First-principles data

Task: estimate the MGGAC result for ZrIrPtZn(100) [I-4m2] (film 8.2 angstroms in thickness).
Answer: density of states within about 0.2 eV of the Fermi level 0.604 states/eV per atom